Heusler TiPd2Al (space group #225), Sc substitutional on Ti (Sc_Ti), 1 in every 8 substituted
functional: BEEF-vdW
substitution energy E_sub: -0.87 eV

CaAgGa3 (space group #42)
functional: PBEsol
atomic volume: 19.7 Å^3/atom

Cd3Se2Te (space group #44), (010)-oriented surface, slab thickness = 6.6 Å
functional: LDA
theoretical band gap: 1.17 eV

Y4RuCu2Zn (space group #166), Co substitutional on Cu (Co_Cu), 1 in every 8 substituted
functional: HSE06
near-Fermi-level density of states (DOS, window half-width ≈ 0.4 eV): 0.519 states/eV per atom

Cs3RbPd2H4 (space group #38)
functional: r2SCAN
formation energy: -0.30 eV atom⁻¹

Y8Sb3Te4S (space group #166), Ge substitutional on Sb (Ge_Sb), 1 in every 6 substituted
functional: MS0
remark: doubtful: it includes the strain energy of another functional's geometry
substitution energy E_sub: -0.06 eV

CsHg2GaSe4 (space group #23), (100)-oriented surface, slab thickness = 13.3 Å
functional: r2SCAN
EA: 3.42 eV

La3PtTe2 (space group #139), (100)-oriented surface, slab thickness = 8.9 Å
functional: PBEsol
specific surface energy: 0.82 J m-2

Sc4Pd2Al (space group #166), (0001)-oriented surface, slab thickness = 7.3 Å
functional: HSE06
theoretical band gap: 0.00 eV

LaFCl2 (space group #63)
functional: r2SCAN+D3(BJ)
orientationally averaged effective hole mass (harmonic average): 1.195 m₀

FeCo2PtN (space group #123), neutral Fe on the Pt site (Fe_Pt), relative to the pure elements, supercell of 30 atoms
functional: r2SCAN
defect formation energy: 0.60 eV

pyrochlore Gd2Ti2O7, Ta substitutional on Ti (Ta_Ti), 1 in every 8 substituted
functional: PBEsol
lattice parameter a: 10.17 Å
⟨d⟩ from the doped site to its 6 NNs: 1.978 Å
lattice volume change on a per-atom basis: 1.211 %

GaAl4P4As (space group #8), (010)-oriented surface, slab thickness = 5.8 Å
functional: HSE06
specific surface energy: 0.98 J m-2

Mo2CuAl9 (space group #149)
functional: HSE12
near-Fermi-level density of states (DOS, window half-width ≈ 0.4 eV): 0.364 states/eV per atom

Mo2Se3Te (space group #6)
functional: rMS-RPBEl
near-Fermi-level density of states (DOS, window half-width ≈ 0.2 eV): 0.194 states/eV per atom

NiIn3 (space group P42/mnm), (100) surface, 10.1 Å film
functional: HSEsol
near-Fermi-level density of states (DOS, window half-width ≈ 0.2 eV): 0.416 states/eV per atom

Fe2CoPt7Ni4 (space group P4mm)
functional: HISS
near-Fermi-level density of states (DOS, window half-width ≈ 0.4 eV): 0.291 states/eV per atom
degree of spin polarisation around EF: -31.72 %
max. atomic spin moment ms: 3.527 Bohr magnetons

Hf6Sb2As (space group #189)
functional: PET-OMat-S (machine-learned potential)
minimum optical phonon frequency ω_min at the Γ point (imaginary modes negative): 49.49 1/cm

Ag2CdSiS2Se2 (space group #42), (110)-oriented surface, slab thickness = 11.3 Å
functional: PBEsol
theoretical band gap: 1.00 eV

TiAuZn2 (space group #225), (110)-oriented surface, slab thickness = 8.7 Å
functional: PBEsol
near-Fermi-level density of states (DOS, window half-width ≈ 0.2 eV): 0.642 states/eV per atom

Cs5KBi2 (space group #187), Ba substitutional on K (Ba_K), 1 in every 4 substituted
functional: PBEsol+D3(BJ)
remark: doubtful: it includes the strain energy of another functional's geometry
substitution energy E_sub: 0.03 eV

AuBi2Sb (space group #166), (10-10)-oriented surface, slab thickness = 5.0 Å
functional: LDA
electron work function: 4.06 eV

Mg6Ag5Sn (space group C2/m), neutral Mg vacancy (14-fold site), 24-atom cell
functional: r2SCAN+rVV10
near-Fermi-level density of states (DOS, window half-width ≈ 0.4 eV): 0.291 states/eV per atom

La4Te2SeS (space group #10), neutral O interstitial defect (O_i), 32-atom supercell
functional: HISS
near-Fermi-level density of states (DOS, window half-width ≈ 0.4 eV): 0.372 states/eV per atom

SnGeTe2 (space group #8), (010)-oriented surface, slab thickness = 10.7 Å
functional: SevenNet-l3i5 (machine-learned potential)
specific surface energy: 0.33 J m-2

Pb2Ge8Se3STe6 (space group #8)
functional: HSE06
theoretical band gap: 0.79 eV

Pb8S5SeTe2 (space group P2/m), neutral Pb-on-S antisite (site 3 of 3), 32-atom cell, from the pure elements
functional: r2SCAN
defect formation energy: 3.03 eV

Na2LaSbTe3S (space group #6)
functional: r2SCAN
crystallographic density Dx: 4.749 g/cm3
mean nearest-neighbour distance: 2.934 Å
lattice parameter a: 7.800 Å
unit-cell edge length b: 4.384 Å
unit cell dimension c: 7.879 Å
lattice angle β of the conventional cell: 110.5 °

MgP2 (space group Pna21)
functional: PBEsol
average electron effective mass: 0.49 m₀

Au4In5Sn3 (space group I-42m), Hg substituting for In (site 3 of 3), 20% Hg
functional: r2SCAN
remark: doubtful: the k-mesh, or the interpolation on it, may be too coarse
lattice parameter a: 6.629 Å
unit cell dimension c: 13.20 Å
lattice volume change on a per-atom basis: -0.354 %

SnO2 (space group #1), N substitutional on O (N_O) (site 6 of 8), with 12.5% nitrogen
functional: PBEsol
total magnetic moment per cell: 1 Bohr magnetons
max. atomic spin moment ms: 0.611 Bohr magnetons

ZrPtZn2 (space group #216), (110)-oriented surface, slab thickness = 8.9 Å
functional: LDA
near-Fermi-level density of states (DOS, window half-width ≈ 0.2 eV): 0.743 states/eV per atom